Computed values

Compound	Case	Method	Remark	Result
HfO2 on InGa3Zn2O8 (both amorphous)	O atom (bonded to 1 H at 0.97 Å, 1 Zn at 2.00 Å, 1 In at 2.13 Å and 1 Hf at 2.37 Å; bonded to the added H; 0.1 Å into the amorphous InGa3Zn2O8 from the interface) at a Ga vacancy with added 3 H (charge +3; spin moment 1 μB; 2.4 Å into the amorphous InGa3Zn2O8 from the interface) in a stack	HSE06 ΔSCF	atoms' shifts narrowly missed their lab check; one small model of the interface; the mean of any spin-split line; includes a wider rearrangement of the stack; an unsure alignment; atoms move off their sites	ΔBE(O 1s) vs. the interior mean of defect-free amorphous InGa3Zn2O8 2.04 eV
amorphous HfO2 sandwiched between TiN(001) electrodes	O atom (bonded to 2 Hf at 2.03 to 2.17 Å and 1 Ti at 2.15 Å; bonded to the added Ti; 4.3 Å into the amorphous HfO2 from the electrode's outer plane) at Ti on Hf's site (2.1 Å into the amorphous HfO2 from the electrode's outer plane) in a stack	r2SCAN ΔSCF	atoms' shifts narrowly missed their lab check; one small model of the interface; the stack has a lower, rebuilt form; the shift's zero is unsure by a few tenths of an eV	O 1s core-level shift (CLS) referenced to the average binding energy 3 to 5.5 Å from the metal in amorphous HfO2 with the defect absent -0.30 eV
nitrided SiO2 on Si(001)	O atom (bonded to 2 Si at 1.64 to 1.65 Å with an angle of 127°; 2.8 Å from the defect's centre; 1.9 Å into the amorphous SiO2 from the interface) at a Si dangling bond (backed by three Si) with added OH (charge 0; 0.1 Å into the Si from the interface) in a stack	PBEsol ΔSCF on HSE06 geometries	atoms' shifts narrowly missed their lab check; one small model of the interface	O 1s core-level shift relative to the same atom in the defect-free structure 0.33 eV; ΔEB^initial(O 1s) vs. the same atom without the defect 0.41 eV; final-state contribution to the O 1s core-level shift relative to the same atom without the defect -0.08 eV
HfO2 on SiO2 (both amorphous)	O atom (bonded to 1 Si at 1.61 Å and 1 Hf at 1.99 Å with an angle of 133°; 3.3 Å from the defect's centre; 0.7 Å into the amorphous SiO2 from the interface) at interstitial H (charge -1; 2.3 Å into the amorphous SiO2 from the interface) in a stack	r2SCAN ΔSCF on HSE06 geometries	atoms' shifts narrowly missed their lab check; one small model of the interface	O 1s core-level shift relative to the same atom in the defect-free structure -0.48 eV
clean (111)-oriented Cu2O surface	O atom (in C4H10AlO; bonded to C and Al) of reacted AlMe2(OiPr) (split into C4H10AlO (on Cu and O) and CH3 (on O)), surface concentration Γ = 0.81 nm⁻²	PBEsol ΔSCF on r2SCAN+rVV10 geometries	not checked against measurements; another termination may be more stable; the surface is metastable, as it has a lower form; includes a rearrangement of the slab; other products may be lower	O 1s binding energy shift relative to O bonded to C and Al in gas-phase AlMe2(OiPr) -0.71 eV
Al2O3 on InGaZnO4 (both amorphous)	O atom (bonded to 3 Al at 1.80 to 1.98 Å; 4.7 Å from the defect's centre; 1.2 Å into the amorphous Al2O3 from the interface) at an O vacancy (charge +2; 2.0 Å into the amorphous Al2O3 from the interface) in a stack	r2SCAN ΔSCF on HSE06 geometries	atoms' shifts narrowly missed their lab check; one small model of the interface; includes a wider rearrangement of the stack; not converged with the cell's size	ΔBE(O 1s) vs. the interior mean of defect-free amorphous Al2O3 0.72 eV
ZrO2 on Al2O3 (both amorphous)	O atom (bonded to 1 Al at 1.76 Å and 2 Zr at 2.00 to 2.39 Å; 2.1 Å from the defect's centre; 0.4 Å into the amorphous ZrO2 from the interface) at an O vacancy (charge +1; spin moment 1 μB; 0.5 Å into the amorphous Al2O3 from the interface) in a stack	PBEsol ΔSCF on HSE06 geometries	atoms' shifts narrowly missed their lab check; one small model of the interface; the mean of any spin-split line	O 1s core-level shift relative to the same atom in the defect-free structure 0.24 eV
amorphous Ga-Zn oxide (Ga:Zn = 1:2)	O atom (neighbours Ga at 1.78 Å (which has 4 O), Zn at 1.91 Å (4 O), Zn at 1.94 Å (5 O); 3.29 Å from the defect) at an O vacancy holding one H (charge -1; as H on metal; the missing O was bonded to 2 Ga and 1 Zn; nearest metals Zn at 1.8 Å, Ga at 1.9 Å, Ga at 2.1 Å, Zn at 2.7 Å and Ga at 3.4 Å)	HSE06 ΔSCF on r2SCAN geometries	not checked against measurements; a learned potential made the glass; metals trap two of the electrons, and in HSE06 such forms are almost never as stable as charge +1; without the cell's charged background, about 0.2 eV higher per unit of positive charge	O 1s core-level shift (CLS) from the mean O binding energy in the pristine film -0.48 eV
amorphous InGaZnO4 of low density (4.75 g/cm³)	hydroxyl's O at interstitial H (charge -1; with two electrons trapped on metals)	r2SCAN ΔSCF	a learned potential made the glass; without the cell's charged background, about 0.2 eV higher per unit of positive charge; some sites may ionize in a larger cell; some sites aren't minima in HSE06; some sites include a lasting rearrangement of the glass; most sites are probably less stable than at charge +1	mean O 1s core-level binding-energy shift over 34 sites (relative to the O mean in the defect-free film) 1.09 eV; O 1s BE shift vs. the defect-free film's O mean (lowest of 34 sites) -0.10 eV; maximum ΔEB(O 1s) over 34 sites, referenced to the mean for O in the defect-free film 2.08 eV
amorphous HfO2 on amorphous InGaZn4O7	O atom (bonded to 3 Hf at 1.96 to 2.17 Å; 3.1 Å from the defect's centre; 5.8 Å into the amorphous HfO2 from the other interface) at an O vacancy (charge +2; 3.7 Å into the amorphous HfO2 from the interface) in a stack	PBEsol ΔSCF on HSE06 geometries	atoms' shifts narrowly missed their lab check; one small model of the interface; includes a wider rearrangement of the stack; atoms move off their sites; the defect has rebonded away from its first site	ΔBE(O 1s) vs. the interior mean of defect-free amorphous HfO2 0.12 eV; initial-state (IS) core-level shift ΔEIS of O 1s, with the mean binding energy inside the defect-free amorphous HfO2 taken as zero 0.05 eV; final-state contribution to the O 1s core-level shift relative to the mean line inside defect-free amorphous HfO2 0.07 eV
α-cristobalite SiO2(101) with 4.9 single silanols per nm²	O atom (in H5O3Si2; bonded to H and O; accepting an H bond from O, donating an H bond to O) of the adsorbed product of the step O-SiH2(SiH3)* + O3 → O-SiH(SiH3)(OOOH)* (earlier: Si3H8 binds at O-H and loses SiH3 as SiH4), coverage 0.61 per nm²	r2SCAN ΔSCF on r2SCAN+rVV10 geometries	not checked against measurements; the product may have lower forms; less sure, as electrons probably drifted into a level that the hole pulls down	O 1s core-level shift with respect to O bound to another O in gaseous O3 -2.36 eV; screening contribution to the O 1s binding energy shift vs. O bonded to O in gaseous O3 -1.38 eV
amorphous-phase Ga2O3	O atom (neighbours Ga at 1.85 Å (which has 4 O), Ga at 1.87 Å (4 O), Ga at 1.93 Å (4 O)), defect-free, melt-quenched sample 6	HSE06 ΔSCF on r2SCAN geometries	not checked against measurements; a learned potential made the glass	O 1s core-level shift (CLS) from the mean O binding energy in the pristine film 0.43 eV